Computed values

Within r²SCAN on HSE06 geometries, the scandium-scandium pair (Sc_Mg–Sc_Mg) in magnesia (charge 0, spin 1, about D2h symmetry, nucleus: O with 5 Mg at 2.06 to 2.13 Å and 1 Sc at 2.17 Å, 2.17 Å from the atom with the most spin, mean of 4 alike) (remark: in a test radical the isotropic part was over 25% off the all-electron value) is found to have an isotropic ¹⁷O HFCC of -4.63 MHz and an axial component of the ¹⁷O hyperfine tensor, (A∥ − A_iso)/2 of -1.55 MHz.
Within HSE06 on r²SCAN geometries, an O atom (bonded to 2 In and 2 Zn; 2.97 Å from the defect) at an O vacancy holding one H (charge +1; as H on metal; the missing O was bonded to 2 In and 2 Zn; nearest metals Zn at 1.9 Å, In at 2.1 Å, In at 2.2 Å, Zn at 2.3 Å and Zn at 3.0 Å) in amorphous In-Zn oxide (In:Zn = 1:1) (remark: such values missed their lab check; a learned potential made the glass) is found to have a ¹⁷O C_Q of -1.89 MHz.
Within binary-encounter-Bethe (BEB) theory on G0W0 levels//ωB97X-D3(BJ), gaseous Hf(NH2)3(NMe2) (name: triamido(dimethylamido)hafnium) (remark: not checked against measurements) is found to have a peak total electron-impact ionisation cross-section of 22.8 Å² and an electron energy at the peak of the ionisation cross section of 73 eV.
An osmium atom occupying a germanium lattice site (Os_Ge) in rutile germanium oxide in P42/mnm (in its lowest form at each charge) was studied in r2SCAN meta-GGA (remark: not checked against measurements), where its defect relaxation volume in charge state +2 at E_F = E_VBM equals 5.1 Å3, its ΔV_rel (q = +2, E_F = E_C) equals 21.6 Å3, its sensitivity of the defect formation energy to biaxial tensile strain in the (001) plane, charge state +2, electron chemical potential at the VBM equals -26 meV/% and its ∂E_form/∂ε for [100] uniaxial loading with free lateral relaxation, tensile strain positive, charge +2, Fermi energy at the VBM equals -7 meV/%.
interstitial F in amorphous In-Ga-Zn oxide (In:Ga:Zn = 1:3:6) (mean over sites) was studied in HISS (remark: a learned potential made the glass; not checked against measurements; a lower hop is often missed; one hop doesn't show how mobile it is), where its lowest F hopping barrier, q = -1 equals 0.90 eV.
Within PBEsol ΔSCF on r²SCAN+rVV10 geometries, a C atom (bonded to H, 2 C and Co; one of 5 alike) of intact adsorbed CoCp(CO)2 on clean AlN(10-10) (coverage 1.08 per nm²) (remark: not checked against measurements) is found to have a core-level C 1s binding-energy shift (relative to C bonded to H, 2 C and Co in gaseous CoCp(CO)2) of -0.84 eV.
Within r²SCAN + transition-state theory, hydrogen interstitial (H_i) in a-In-Ga-Zn-O with In:Ga:Zn = 1:4:1 (174-atom sample no. 6) (remark: a learned potential made the glass; not checked against measurements) is found to have an isotope ratio of diffusion coefficients D_H/D_D at T = 100 °C of 1.4, an isotope ratio of diffusion coefficients D_H/D_D at T = 300 °C of 1.3 and an isotope ratio of diffusion coefficients D_H/D_D at T = 400 °C of 1.3.
Within r2SCAN meta-GGA, rhodium aluminide in Pm-3m (in tension along [110], other stresses relaxed) (remark: past the first instability in r2SCAN) is found to have an ε_trans along [001] at ε_axial = +25% of -2.1 %, an ε_trans along [001] at ε_axial = +27.5% of -2.0 % and an ε_trans along [001] at ε_axial = +30% of -1.7 %.
Within r²SCAN-D4//rev-vdW-DF2, gaseous CdBr2 in the saturated vapor over solid CdBr2 (layered structure, space group P63mc, 2 formula units per primitive cell) (remark: the same calculation in rev-vdW-DF2 missed its lab check on differences between like compounds; melting and decomposition are ignored) is found to have an amount fraction at the temperature at which the equilibrium vapour pressure is 1 Torr of 0.99.
Ta on Hf's site in HfZrO4 in Pc (polar orthorhombic phase, Hf and Zr in alternate (001) planes, charge -1, spin 1, about C1 symmetry, nucleus: Zr with 7 O at 2.05 to 2.33 Å, 3.36 Å from the atom with the most spin) was studied in HSE06 hybrid DFT (remark: hardly checked against measurements for such a metal; the isotropic part is numerically unsure by about 3 MHz; the isotropic part lacks core polarization), where its ⁹¹Zr Fermi contact term A_iso equals 3.11 MHz.
An O atom (neighbours Ga at 1.91 Å (which has 5 O), In at 2.10 Å (6 O), In at 2.18 Å (6 O), In at 2.20 Å (6 O)) in non-crystalline In–Ga–Zn oxide with [In]:[Ga]:[Zn] = 3:2:1 (defect-free, quenched sample 5, 1 eV broadening, energy scale calibrated to ZnO's measured peak) was studied in LAK with a full core hole on r²SCAN geometries (remark: not checked against measurements; a learned potential made the glass), where its σ_peak (O K-edge absorption, 1st of 3 peaks) equals 1.06 Mb, its absolute height of the 2nd of 3 peaks in the oxygen K-edge absorption spectrum equals 0.85 Mb and its O K-edge XANES peak cross-section (peak 3 of 3) equals 0.68 Mb.
A lead atom occupying a zinc lattice site (Pb_Zn) in zinc(II) oxide (net spin 1 μB at charge +1 and 0 μB at charge 0) was studied in DD-r²SCAN, where its offset ΔQ of the potential energy curve minima for charge states +1 and 0 equals 1.92 amu^½ Å and its largest atomic displacement between the +1 and 0 charge states equals 0.23 angstrom.
Within rev-vdW-DF2, the COOH* fragmentation step giving CO* + OH* on an Ir(100) slab (remark: not checked against measurements) is found to have a reaction energy with each species adsorbed separately of -0.66 eV.
Within r2SCAN meta-GGA, the silicon-tantalum pair (Si_Zr–Ta_Zr) in monoclinic zirconium oxide (charge -1, atom: Ta with 7 O at 1.98 to 2.23 Å, part of the defect) is found to have a Ta Bader charge q (ground state) of 2.90 e.
Within r2SCAN meta-GGA, Hf0.5Zr0.5O2:Al,H (Pbcn, Al cation fraction 6.25%, H anion fraction 3.12%) (stress-free, one quasi-random Hf15Zr15Al2O62H2 cell) (remark: not checked against measurements) is found to have a minimum pseudocubic lattice parameter of 4.931 angstrom, an intermediate edge length of the pseudocubic cell of 5.192 angstrom and a pseudocubic long-axis length of 5.690 angstrom.
Dissolved Fe in TaN in P-62m (rich limits set by the pure elements or spontaneous vacancies, ignoring other compounds) was studied in RPBE on r²SCAN geometries (remark: the same calculation in r2SCAN missed its lab check; may not be converged with the cell's size; this route is in doubt), where its activation energy for Ta-vacancy-mediated diffusion at equilibrium under Ta-rich conditions, referenced to the most stable site equals 5.80 eV and its activation energy for Ta-vacancy-mediated diffusion at equilibrium under N-rich conditions, referenced to the most stable site equals 3.84 eV.